inward diffusion of B at the Si-terminated (10-11) facet of the hexagonal phase of MoSi2, 1.4 × 10¹⁴ B atoms/cm², migration from the most favorable site no deeper than 2.15 Å to the most favorable one 2.15–4.3 Å deep | BEEF-vdW on rescaled rev-vdW-DF2 geometries (remark: not checked against measurements; the saddle leads to a state with a displaced host atom; not the effective barrier, as the route passes a lower minimum that would trap the atom) | transition-state energy relative to the initial state, excluding zero-point energy: 1.41 eV
B penetration into NiSi(111) (Ni/Si termination), cell axes with b < a < c, 1.3 B/nm², from the most stable site within the top 2.15 Å to the most stable site 2.15–4.3 Å below the surface | BEEF-vdW on rescaled rev-vdW-DF2 geometries (remark: not checked against measurements; the saddle leads to a state with a displaced host atom; not the effective barrier, as the route passes a lower minimum that would trap the atom) | transition-state energy relative to the initial state, excluding zero-point energy: 1.13 eV
outward hopping of atomic fluorine at the Si-terminated C54-type TiSi2(111) surface, axes a < b < c, the most weakly bound atom of an adsorbed layer of 4.4 F atoms/nm² (3 per cell), with the others left on the surface, from its most stable site up to 2.15 Å deep to that on the surface | r2SCAN+rVV10 on rescaled rev-vdW-DF2 geometries (remark: not checked against measurements; the clean surface is partly reconstructed; a lower route may have been missed; the saddle leads to a state with another adatom moved; not the effective barrier, as the route passes a lower minimum that would trap the atom) | transition-state energy relative to the initial state, excluding zero-point energy: 0.05 eV
outward diffusion of O at the Co/Si-terminated CoSi2(110) surface, the most weakly bound atom of an adsorbed layer of 4.9 O atoms/nm² (4 per cell), with the others left on the surface, from its most stable site 2.15 to 4.3 Å deep to that up to 2.15 Å deep | RPBE on rescaled rev-vdW-DF2 geometries (remark: not checked against measurements; not the effective barrier, as the route passes a lower minimum that would trap the atom) | transition-state energy relative to the initial state, excluding zero-point energy: 0.57 eV